Computed values

crystal & symmetry & system & theory & remark & computed gap between filled and empty levels [eV] \\
\hline
Ag2BiSbSe4 & Imma & Te substituting for Se (next to 3 Ag, 1 Bi and 2 Sb), 1 in 16 & rev-vdW-DF2 & - & 0.060 \\
monoclinic AsBr2Pb4Sb & P2/m, No. 10 & - & BEEF-vdW & - & 0.000 \\
RbTe & P-62m & neutral H interstitial, 36-atom cell & hybrid DFT (HSE06) & - & 0.000 \\
cubic Br6Fr2Pd & Fm-3m, No. 225 & neutral Br monovacancy (V_{Br}), 36-atom cell & DFT (PBEsol) & - & 0.189 \\
trigonal PtSe10Sn4 & P-3m1, No. 164 & neutral Sn monovacancy (V_{Sn}) (site 2 of 2), 45-atom cell & r²SCAN+rVV10 & doubtful: the cell's symmetry or starting geometry may have kept it from a lower structure & 0.000 \\
Si2GeSn & P3m1 & - & DFT (r2SCAN) & - & 0.052 \\
trigonal HfSe8SnZr2 & P-3m1, No. 164 & neutral antisite Sn on the Hf sublattice (Sn_{Hf}), 48-atom cell & rVV10 & - & 0.000 \\
YSc7N8 & P4/mmm & C substituting for N (site 3 of 5), 6.25% C & DFT (PBEsol) & - & 0.000 \\